Formula	Space group	Theory	Result
CoFeSe2	P-4m2, tetragonal	HSEsol	computed E_g^dir 2.63 eV; computed E_gap with SO coupling 2.47 eV; mass density 5.09 g cm⁻³; energy relative to the most stable decomposition products -29 meV per atom
BaPdF5	C2/c, monoclinic	HSE06 hybrid DFT	computed E_g^dir 3.00 eV
WMoN4	P-6m2	HSE06 hybrid DFT	computed E_g^dir 1.50 eV
CaNiCo2O6	Pnma, orthorhombic	HSE06 hybrid DFT	computed E_g^dir 1.75 eV